Q: What does DFT (PBEsol) give for Mg2BeCd3Se6 (space group P3m1)?
A: The bulk modulus is 53 GPa.

Task: estimate the PET-OMAD-S (machine-learned potential) result for K2InScI6 (space group R3).
Answer: bulk modulus 13 GPa

Q: What does DFT (PBEsol) give for ZnSiPSb (space group Cc) (fixed ZnSiPAs cell)?
A: The bulk modulus is 118 GPa.

Q: What does DFT (PBEsol) give for HfB12 (space group Fm-3m)?
A: The bulk modulus is 244 GPa.

Task: estimate the PET-OMat-S (machine-learned potential) result for Sc5Co4Sn (space group P4/mmm).
Answer: bulk modulus 95 GPa

Task: estimate the DFT (PBEsol) result for SrAg2Pt (space group Cmcm).
Answer: bulk modulus 72 GPa

Q: What does DFT (PBEsol) give for Ca2BiNbO6 (space group C2/m)?
A: The bulk modulus is 139 GPa.

Q: What does HSE06 hybrid DFT give for LiZrRhSi (space group F-43m)?
A: The bulk modulus is 160 GPa.

Q: What does PET-OMat-S (machine-learned potential) give for PdNi2AgIn2 (space group Cmmm)?
A: The bulk modulus is 96 GPa.

Q: What does r2SCAN meta-GGA give for Au5In (space group R32)?
A: The bulk modulus is 136 GPa.

Q: What does PET-OMat-S (machine-learned potential) give for BaCoBi2 (space group Cmcm)?
A: The bulk modulus is 45 GPa.

Q: What does r2SCAN meta-GGA give for ZrIr (space group P4/mmm)?
A: The bulk modulus is 205 GPa.

Q: What does DFT (PBEsol) give for Y2CuO4 (space group I4/mmm) (fixed Ce2CuO4 cell)?
A: The bulk modulus is 117 GPa.

Task: estimate the DFT (PBEsol) result for Hf4GaS8 (space group F-43m) (on the lattice of Ti4GaS8).
Answer: bulk modulus 117 GPa

Q: What does DFT (PBEsol) give for ULa2O6 (space group P-3m1)?
A: The bulk modulus is 144 GPa.

Q: What does PET-OMat-S (machine-learned potential) give for BaCo2Si2 (space group I4/mmm)?
A: The bulk modulus is 75 GPa.

Task: estimate the r2SCAN meta-GGA result for Cu5AgNi2 (space group I4/mmm).
Answer: bulk modulus 165 GPa

Task: estimate the PET-OMat-S (machine-learned potential) result for PtTi (space group P213) (fixed PtAl cell).
Answer: bulk modulus 257 GPa

Task: estimate the PET-OMat-S (machine-learned potential) result for La2RhPdB2N2 (space group C222).
Answer: bulk modulus 148 GPa

Task: estimate the DFT (PBEsol) result for Mg4IrPdIn2 (space group P-6m2).
Answer: bulk modulus 84 GPa

Task: estimate the DFT (PBEsol) result for Ta5Al (space group C2/m).
Answer: bulk modulus 190 GPa

Q: What does PET-OMAD-S (machine-learned potential) give for ZrTiTa2N4 (space group Pmm2)?
A: The bulk modulus is 275 GPa.

Task: estimate the PET-OMAD-S (machine-learned potential) result for Sr4CaZn (space group P4/mmm).
Answer: bulk modulus 16 GPa

Q: What does MACE-MPA-0 (machine-learned potential) give for SmMnGe (space group P4/nmm)?
A: The bulk modulus is 62 GPa.

Task: estimate the MACE-MPA-0 (machine-learned potential) result for CrV3C2N2 (space group P-6m2).
Answer: bulk modulus 283 GPa

Task: estimate the DFT (PBEsol) result for Mg3Cd2ZnO6 (space group P3m1).
Answer: bulk modulus 115 GPa

Q: What does DFT (PBEsol) give for CsTlCu2Br4 (space group I222)?
A: The bulk modulus is 9 GPa.

Q: What does DFT (PBEsol) give for C15 PuPt2?
A: The bulk modulus is 187 GPa.

Q: What does r2SCAN meta-GGA give for Ir3Al3Si (space group R-3m) (fixed Co3Al3Si cell)?
A: The bulk modulus is 424 GPa.

Task: estimate the SevenNet-l3i5 (machine-learned potential) result for Mg6SnSiO2 (space group P4/mmm).
Answer: bulk modulus 82 GPa

Task: estimate the PET-OMAD-S (machine-learned potential) result for Nb4SnC3 (space group P63/mmc).
Answer: bulk modulus 197 GPa

Task: estimate the SevenNet-l3i5 (machine-learned potential) result for BaAgTeF (space group P4/nmm).
Answer: bulk modulus 38 GPa